Computed values

According to r2SCAN+rVV10, the Te_Se defect (site 1 of 4) in monoclinic Pb7S3Se4 (space group Cm) (1/12 substitution) (remark: doubtful: it includes the strain energy of another functional's geometry) has a ΔE_sub of 0.55 eV.

According to r2SCAN meta-GGA, the (110) facet of monoclinic Rb2IrO2F4 (space group C2/m) (5.2-Å-thick slab) has a maximum site-projected spin moment of 0.357 Bohr magnetons.

At the DFT (PBEsol) level, tetragonal V3Ni2 (space group I4/mmm) (remark: without LO-TO splitting) shows a highest Γ-point phonon frequency of 313 1/cm.

At the RS-DDH level, Na substituting for Ag in MgAg2SiTe4 (space group I-42m) (1 in 8) shows a calculated widest DOS gap near the Fermi level EF of 1.347 eV and a calculated E_LUMO − E_HOMO of 1.347 eV.